* Ni(CH3C(O)CHC(CH2)O) adsorbed on Ni/Si-terminated NiSi(010) (axes b < a < c): rev-vdW-DF2 shortest bond from adsorbate Ni to surface Si 2.22 Å, shortest bond from adsorbate Ni to surface Ni 2.49 Å, shortest bond from adsorbate C to surface Si 1.96 Å, shortest bond from adsorbate O to surface Si 1.72 Å, shortest bond from adsorbate C to surface Ni 2.16 Å, shortest bond from adsorbate O to surface Ni 2.14 Å
* NiI2 on the Si-terminated (111) surface of NiSi2: rev-vdW-DF2 shortest bond from adsorbate Ni to surface Si 2.33 Å, shortest bond from adsorbate Ni to surface Ni 2.49 Å, shortest bond from adsorbate I to surface Si 2.64 Å, longest Ni-I bond length within the adsorbate 2.59 Å